Computed values

We ran r2SCAN on TiAu4 (I4/m) (+3% uniaxial strain along [110]) and found that its density of states within about 0.2 eV of the Fermi level is 0.565 states/eV per atom, its energy relative to the unstrained cell is 3.394 meV/atom and its uniaxial stress, positive in tension is 1.959 GPa. When CaRuPtSi₂ (I4̄m2, tetragonal) is calculated with TM, the volume is 16.6 Å³ per atom.